Computed values

## S2YZr [R-3m], at 3 GPa
GGA-PBE results
change in volume: -2.514 %

## FeNi3Si2 [P-3m1], at 3 GPa
GGA-PBE results
change in volume: -1.484 %

## Ba2MgCl4I2 [I4/mmm], at 1 GPa
GGA-PBEsol results
change in volume: -4.093 %

## C5Si3Ti2 [P3m1], at 4 GPa
r²SCAN results
change in volume: -1.940 %

## BiInSb2Te6 [R3m], at 1 GPa
PBE+D3(BJ) results
change in volume: -2.377 %

## GeSi3 [P3m1], at 2 GPa
GGA-PBEsol results
change in volume: -2.143 %

## Al2InO6Sc [P-3m1], at 6 GPa
GGA-PBEsol results
change in volume: -2.765 %

## Mg3Si2Y [P6/mmm], at 1 GPa
GGA-PBEsol results
change in volume: -1.550 %

## Mo4S5SeTe2 [P3m1], at 3 GPa
PBE+D3(BJ) results
change in volume: -4.632 %

## InO3Sc [R32], at 8 GPa
GGA-PBEsol results
change in volume: -4.087 %

## In4GaAsSb4 [R-3m], at 1 GPa
r²SCAN results
change in volume: -1.594 %

## HfS5W [I4mm], at 2 GPa
GGA-PBE results
change in volume: -3.997 %

## HfV [P-6m2], at 5 GPa
GGA-PBEsol results
change in volume: -3.758 %

## Cl2MoP2Ta [P-6m2], at 1 GPa
PBE+D3(BJ) results
change in volume: -1.558 %

## Tl2Pb2CuO6 [I4/mmm], at 2.5 GPa
GGA-PBE results
change in volume: -2.822 %

## AlBNAs [R3m], at 1 GPa
r2SCAN+rVV10 results
change in volume: -1.226 %

## Ga2LaO6Y [R32], at 15 GPa
GGA-PBE results
change in volume: -7.379 %

## Co3MnNi [R3m], at 6 GPa
GGA-PBEsol results
change in volume: -2.333 %

## Ti3C2Ge [P63/mmc], at 3 GPa
r²SCAN results
change in volume: -1.530 %

## Ga2NP [R3m], at 3 GPa
GGA-PBE results
change in volume: -2.796 %

## GeSb2Se2Te2 [I-4m2], at 1 GPa
r²SCAN results
change in volume: -1.909 %

## C4Hf2SiW [P3m1], at 6 GPa
r²SCAN results
change in volume: -2.977 %

## FScSe3Zn2 [P-6m2], at 2 GPa
r²SCAN results
change in volume: -2.043 %

## AlGaIn2S6 [P-6m2], at 1.5 GPa
GGA-PBE results
change in volume: -1.913 %

## HfO6Pb2Ti [P4/mmm], at 8 GPa
r²SCAN results
change in volume: -3.862 %

## BiSbO4 [P-4m2], at 10 GPa
GGA-PBEsol results
change in volume: -5.993 %

## BiFe2LaO6 [R32], at 5 GPa
GGA-PBEsol results
change in volume: -2.902 %

## GeMg2N4Si [I-4], at 2.5 GPa
GGA-PBEsol results
change in volume: -1.445 %

## WC-type niobium nitride [P-6m2], at 5 GPa
GGA-PBE results
change in volume: -1.531 %

## Al2HfO6Sn [P4/mmm], at 2 GPa
GGA-PBE results
change in volume: -1.005 %

## In2NbSe4Ta [P-6m2], at 4.5 GPa
GGA-PBEsol results
change in volume: -7.082 %

## lanthanum scandate (LaScO3) [P3m1], at 4 GPa
r²SCAN results
change in volume: -3.034 %